compound; space group; case; functional; remark; result; measured
tetragonal RuPt₂; #139; (001)-oriented surface, 17.5 Å thin film; optB88-vdW; -; D(E) averaged from about 0.2 eV below to about 0.2 eV above EF 1.365 states/eV per atom; -
tetragonal TiTaSb; #139; (001)-oriented surface, 7.1 Å thin film; BEEF-vdW; -; work function φ 3.7 eV; -
Sr2MgZnBi4; I-4m2; (100) surface, 9.1 Å film; HISS; doubtful: it includes the strain energy of another functional's geometry; surface energy σ 0.5 J m-2; -
cubic TaWCr₄; #216; neutral vacant Ta site, simulation box of 24 atoms; HISS; -; D(E) averaged from about 0.4 eV below to about 0.4 eV above EF 0.514 states/eV per atom; -
tetragonal Ta₄Mo₃; #139; neutral vacant Mo site (site 2 of 2), 35-atom simulation cell, Mo-rich chemical potentials; GAM; doubtful: it includes the strain energy of another functional's geometry; energy of formation 4.8 eV; -
hexagonal Y₂Rh₃Si; #194; -; DFT (PBEsol); -; lowest zone-center optical phonon frequency (negative if imaginary) 72.20 1/cm; -
monoclinic HfTi₅C₃; #12; neutral vacant C site (site 1 of 4), simulation box of 36 atoms; HSE06 hybrid DFT; -; D(E) averaged from about 0.4 eV below to about 0.4 eV above EF 0.461 states/eV per atom; -
PbVAsO6; P312; -; r2SCAN+rVV10; -; hole conductivity effective mass (directional harmonic mean) 0.595 mₑ; -
trigonal In₃GaSe₂S₂; #156; neutral vacant In site (site 5 of 6), simulation box of 48 atoms; r2SCAN+D3(BJ); doubtful; "net μ_spin per cell 0.333 μ_B; maximum spin magnetic moment on a single atom 0.034 μ_B"; -
tetragonal ZrFe₄Si₂; #136; (100)-oriented surface, 6.8 Å thin film; DFT (PBEsol); -; surface energy σ 2.9 J m-2; -
orthorhombic Hf₃CSb; #63; C-site B, 1 in every 6 substituted; DFT (PBEsol); -; energy of substitution 0.7 eV; -
Y2AsSb; R-3m; -; optPBE-vdW; -; D(E) averaged from about 0.4 eV below to about 0.4 eV above EF 0.156 states/eV per atom; -
tetragonal Ga₄AlSb₅; #82; (100)-oriented surface, 19.4 Å thin film; HISS; -; theoretical E_gap 1.4 eV; Al0.2Ga0.8Sb (alloy, F-43m): band gap 0.94 eV (300 K, cast ingot, p-type 8.6e17 to 2.8e18 cm-3, optical)
cubic V₇Ru; #229; neutral vacant Ru site, simulation box of 32 atoms; SCAN; -; D(E) averaged from about 0.4 eV below to about 0.4 eV above EF 1.300 states/eV per atom; -
triclinic Ti₂SnS₂SeTe₃; #1; -; PET-OMat-S (machine-learned potential); doubtful: it includes the strain energy of another functional's geometry; ΔE_mix vs. R3 Ti₃S₂SeTe₃ and R3 Sn₃S₂SeTe₃ 20.00 meV per atom; -
CsVN2; Fd-3m; -; vdW-DF-cx; -; B0 112 GPa; -
cubic HfFePtAl; #216; Al-site In, 1 in every 8 substituted; AM05; -; "D(E) averaged from about 0.4 eV below to about 0.4 eV above EF 0.602 states/eV per atom; spin polarization near EF 21.58 %; net μ_spin per cell 7.96 μ_B; maximum spin magnetic moment on a single atom 1.168 μ_B"; -
WMoIrAg; -; slab cut parallel to the (001) plane, film thickness ~10 Å, plane indexed on the ordered lattice, Nb replacing the outermost Mo atoms; rev-vdW-DF2; -; work function φ 4.0 eV; -
tetragonal PdNi₄; #139; (101)-oriented surface, 10.1 Å thin film; r2SCAN meta-GGA; -; "D(E) averaged from about 0.2 eV below to about 0.2 eV above EF 0.899 states/eV per atom; spin polarization near EF -66.63 %; maximum spin magnetic moment on a single atom 1.031 μ_B"; -
YbPd2Si2; I4/mmm; neutral Si vacancy, 25-atom cell, from the pure elements; MS-B86bl; doubtful: it includes the strain energy of another functional's geometry; energy of formation 1.9 eV; -
rhombohedral Cd₂SSe; #160; neutral Se on the S site (site 4 of 4), pure-element reservoirs, 48-atom supercell; DFT (PBEsol); -; energy of formation 0.1 eV; -
cubic SrCaAgBi; #216; neutral Bi on the Ca site, simulation box of 32 atoms; r2SCAN meta-GGA; -; maximum spin magnetic moment on a single atom 0.302 μ_B; -
orthorhombic Mg₂CdS₃; #43; -; HSE06 hybrid DFT; -; average volume per atom 24 Å³/atom; -
PtPd3Sb; C2/m; In substituting for Pd (next to 6 Pd, 1 Pt and 5 Sb), 1 in 18; BEEF-vdW; -; D(E) averaged from about 0.4 eV below to about 0.4 eV above EF 0.620 states/eV per atom; -
LaAl4; I4/mmm; neutral Al vacancy (4-fold site), 25-atom cell; DFT-LDA; -; D(E) averaged from about 0.4 eV below to about 0.4 eV above EF 0.481 states/eV per atom; -
hexagonal Mg₄Zn₃; #176; (0001)-oriented surface, 6.9 Å thin film; HSE06 hybrid DFT; doubtful: it includes the strain energy of another functional's geometry; surface energy σ 0.7 J m-2; -
2H-vanadium(IV) selenide; #194; two-dimensional crystal, 1-layer slab; rev-vdW-DF2+SOC; -; ionization potential (IP) 5.7 eV; -
tetragonal InAlSb₂; #115; neutral vacant In site, simulation box of 32 atoms; DD-RSH-CAM; doubtful: the cells may be in different spin or electronic states, so their differences needn't come from the stated change; theoretical widest band gap in the vicinity of the Fermi level 0.324 eV; -
orthorhombic Ba₂SrPd₄Bi₃; #21; -; r2SCAN+rVV10; -; D(E) averaged from about 0.4 eV below to about 0.4 eV above EF 0.455 states/eV per atom; -
monoclinic MgZnGa₄O₈; #12; -; DFT-LDA; -; "theoretical widest band gap in the vicinity of the Fermi level 1.591 eV; theoretical occupied-unoccupied gap 1.591 eV"; Zn0.5Mg0.5Ga2O4 (alloy, spinel, Fd-3m): optical gap 4.75 eV (single crystal, 298 K, direct, from α² extrapolation, optical absorption)
orthorhombic KNaPdS₂; #36; (010)-oriented surface, 5.5 Å thin film; HISS; -; theoretical minimum direct band gap 2.913 eV; -
Mg5S4Se; I4/mmm; (100) surface, 5.6 Å film; DFT (PBEsol); -; surface energy σ 1.1 J m-2; -